When the P_Si–P_Ge center in zinc-blende Si₀.₅Ge₀.₅ (F4̄3m, no. 216) (ordered alloy, charge state +1, C_3v symmetry) is calculated with r²SCAN, the average distance of 3 Si neighbors from the defect's P closest to Si, 64-site supercell with one k-point is 2.311 Å, the average distance of 3 Ge neighbors from the defect's P closest to Ge, 64-site supercell with one k-point is 2.384 Å and the total magnetic moment (spin contribution) is 1 μB.